crystal	symmetry	case	method	remark	²⁹Si isotropic hyperfine coupling constant [MHz]	anisotropic part b of the silicon-29 hyperfine interaction (where A∥ = a + 2b) [MHz]
c-silicon	-	V_Si-Li_i associate, charge +1, spin 1, about Cs symmetry, nucleus: Si with 4 Si at 2.35 to 2.36 Å, 3.65 Å from the atom with the most spin, mean of 2 alike	DD-PBE0 on HSE06 geometries	the isotropic part lacks core polarization	-6.98	-2.20
beta-Si3N4	P63/m	interstitial Fe, charge 0, spin 1, about S6 symmetry, nucleus: Si with 4 N at 1.73 to 1.74 Å, 4.53 Å from the atom with the most spin, mean of 6 alike	HSE	the isotropic part lacks core polarization	0.78	-0.24
4H-silicon carbide	-	P_Si-V_Si associate, 4H polytype, charge -2, spin 1/2, on the hexagonal site of Si and the quasi-cubic site of Si, about C1 symmetry, nucleus: Si with 4 C at 1.83 to 1.90 Å, 1.83 Å from the atom with the most spin	r2SCAN on HSE06 geometries	the isotropic part lacks core polarization	31.4	0.76
alpha-quartz SiO2	P3221	P on Si's site, charge 0, spin 1/2, about C2 symmetry, nucleus: Si with 4 O at 1.61 Å, 4.63 Å from the atom with the most spin	r2SCAN on HSE06 geometries	this charge is never the stable one; the isotropic part lacks core polarization	-0.13	-0.21
zinc-blende SiGe	-	V_Ge-F_i associate, an ordered alloy, charge -1, spin 1, about Cs symmetry, nucleus: Si with 4 Ge at 2.40 Å, 6.09 Å from the atom with the most spin, mean of 2 alike	HSE	the isotropic part lacks core polarization	-6.95	-0.83
sinoite (disilicon dinitride oxide)	-	N_O-H_i associate, charge -1, spin 1/2, about Cs symmetry, nucleus: Si with 4 N at 1.70 to 1.82 Å, with the most spin, mean of 2 alike	r2SCAN on HSE06 geometries	this charge is never the stable one; the isotropic part lacks core polarization	-100	-18.6